TiN(100), initially bare, with N swapped for 3 F at 2.8 nm⁻², recoil ejection of TiF4 from the surface, single trajectory, E_recoil = 9.062 eV, TiF₄ with its bridging ligands kicked collectively along the outward normal, 1 Ti–N + 4 F–Ti bonds to the surface, Ti depth 0.20 Å below the top atom, cell area 0.71 nm², 0 K by r2SCAN molecular dynamics -> magnetization integrated over the atomic spheres of the TiF₄ at 15.37 fs 0.70 μ_B, magnetization integrated over the atomic spheres of the TiF₄ at 32.11 fs 0.46 μ_B, magnetization integrated over the atomic spheres of the TiF₄ at 51.76 fs 0.32 μ_B, magnetization integrated over the atomic spheres of the TiF₄ at 74.22 fs 0.55 μ_B, magnetization integrated over the atomic spheres of the TiF₄ at 96.67 fs 0.44 μ_B, magnetization integrated over the atomic spheres of the TiF₄ at 120.72 fs 0.40 μ_B